* amorphous SiO2 with 4.1 OH per nm², reaction O-H* + O-Pd(acac)* → (O)2Pd* + Hacac (later ligand exchange; following O-H* + Pd(acac)2 → O-Pd(acac)* + Hacac; the grafted Pd is bonded to one O and one OH of the surface), 1.45 nm² cell: HSE06-D3(BJ)//r2SCAN+rVV10 (remark: not checked against measurements; may be largely strain; one patch of a glass that a learned potential made) energy change on desorption of the product molecule (adsorbed → gas) 2.67 eV
* β-Si3N4(10-10) with 4.5 NH2 and 4.5 NH per nm², etch step (*N)3Si(OH) + H2O(g) + H2O(g) → (*N)2Si(OH)2 + *NH + H2O(g) (H2O breaking the Si-N back bond, with a second H2O as the proton's relay), 1.32 nm² cell: HSE06-D3(BJ)//r2SCAN+rVV10 with a ωB97M-V cluster correction (remark: not checked against measurements; a better way to the gas may need less) energy required to desorb the volatile reaction product 0.31 eV